Calculated properties

According to DFT-PBEsol, the (10-11) surface of V2AlN (P63/mmc) has a surface energy of 2.25 J/m2. At the DFT (r2SCAN) level, BaAgGa (P213) shows a root-mean-square Fermi velocity of 3.51 10⁵ m/s, a plasma frequency along a of 1.59 eV, a plasma frequency along b of 1.59 eV and a plasma frequency along c of 1.59 eV. At the DFT (r2SCAN) level, orthorhombic ordered Mg₀.₅Zn₀.₅O (Pmc2₁, No. 26) shows a net magnetic moment of 0.00 μB/atom. At the DFT (r2SCAN) level, tetragonal KAu₃Cd₄ (P4/mmm, No. 123) shows a volume of 24.4 Å³/atom. According to DFT (r2SCAN), orthorhombic Pd₂Se₃ (Pmmn, No. 59) has a formation energy of -0.34 eV/atom. At the DFT (r2SCAN) level, cubic Pd₂AgBi(331) surface (Fm-3m, No. 225) shows a surface energy of 0.94 J/m2. At the r²SCAN+U level, monoclinic KFeCr₂O₈ (C2/m, No. 12) shows a computed band gap of 2.23 eV. At the Boltzmann transport with scattering in proportion to the density of states (r²SCAN's bands fitted to HSE06's, with spin-orbit coupling) level, monoclinic BiSc₃S₆ (P2₁/m, No. 11) (temperature: 900, bands: hse06, doping: 19) shows a Seebeck coefficient with 10¹⁹ electrons per cm³ at 900 K, with scattering in proportion to the density of states of -431 μV/K and a Seebeck coefficient with 10¹⁹ holes per cm³ at 900 K, with scattering in proportion to the density of states of 408 μV/K.